crystal; symmetry; theory; remark; electron band mass [m0]
MgTe5Zn4; I-4m2; PBEsol+U; -; 0.12
O4SiSn; P2/c; PBEsol; -; 0.28
Cd2Si2PSbAs2; C2; r2SCAN; -; 0.12
AsK2Li4Sb; Pmm2; r2SCAN; -; 0.28
Ag2F6HgMg; R-3; HSE06; -; 0.49
HIN2Sr4; R-3m; LDA; -; 0.72
AlF6Ir; R-3; vdW-DF-C09; -; 4.55
CdK2Se4Si; I-4; r2SCAN+D3(BJ); -; 0.29
Ga2Mg2O5; R3m; r2SCAN; -; 0.29
Al2BeTe4; I-4; PBEsol; doubtful; 1.43
Al2AsSb; R3m; MGGAC; -; 0.34
CaCdS3Zn; Cm; PBEsol+U; -; 0.24
NaPZn; P-6m2; r2SCAN; doubtful; 0.41
Ba2O6PtTi; Fm-3m; r2SCAN; doubtful; 0.39
BaCdO2; P3121; LDA; -; 0.41
Al2As3Ga; C222; r2SCAN; doubtful; 0.18
Ca2KP2Rb; P4mm; TASK; -; 0.98
LiTl2GaF6; P-3m1; TASK; -; 0.64
Lu4Te3S3; Pm; vdW-DF2; doubtful; 0.54
AlPSSi; P3m1; rev-vdW-DF2; -; 0.50
CdLiRbSSe; C2221; r2SCAN; -; 0.24
Ag3NbSe2Te2; Cmm2; SOGGA; doubtful; 1.02
K2H2Te; C2/c; PBEsol; doubtful; 0.47
In2N3Sc; Imm2; AM05; -; 0.25
Al6As5GaSb2; R3m; r2SCAN; -; 0.11
AgCsMgTe2; I-4m2; LDA; -; 0.16
Sn3Si2Ge; Imm2; r2SCAN; -; 0.13
Pb4SeSnTe4; C2/m; HSE06; doubtful; 0.14
CdGeS4Tl2; I-42m; HSE06; -; 0.40
BeMgP4Pb2; I-4; LDA; doubtful: the gap is so narrow that the bands may be inverted; 0.06
GaN4Sc2Y; Pmmm; TASK; doubtful; 0.32
Cd3ZnSe3Te; Cm; GLLB-SC; -; 0.09